Y2Ir3Si (space group P63/mmc) | PBEsol | ΔEf -0.96 eV per atom
EuZn2As2 (space group P-3m1) | r2SCAN+rVV10 | ΔEf -0.82 eV per atom
LaAcTh4 (space group P-3m1) | r2SCAN+rVV10 | ΔEf 0.04 eV per atom
Ag11Bi (space group C2/m) | PBEsol | ΔEf 0.03 eV per atom
Gd2RuPd (space group Fm-3m) | r2SCAN | ΔEf -0.54 eV per atom
Cs4NaGdO4 (space group P21212) | r2SCAN | ΔEf -1.81 eV per atom
Pt3Zn (space group P2/m) | PBEsol | ΔEf -0.29 eV per atom
CsRbCo2O4 (space group I-4) | r2SCAN+U | ΔEf -1.38 eV per atom